{"compound": "PbY₂Te₄ (001)", "space_group": "C2/m, monoclinic", "system": "6.8 Å slab", "method": "GGA-PBEsol", "electron affinity [eV]": 5.11}
{"compound": "Mn4Co8Al2SnSi", "space_group": "C2/m", "method": "GGA-PBEsol", "bulk modulus [GPa]": 216}
{"compound": "Cr₃Ti₃Si₂", "space_group": "R32, rhombohedral", "method": "MACE-MPA-0 (machine-learned potential)", "energy of formation [eV/atom]": -0.46}
{"compound": "Ru₄Cr₃V", "space_group": "Im-3m, cubic", "method": "DFT-LDA", "remark": "doubtful: it includes the strain energy of another functional's geometry", "energy of mixing from VRu and CrRu in the Pm-3m structure [meV/atom]": -7.262}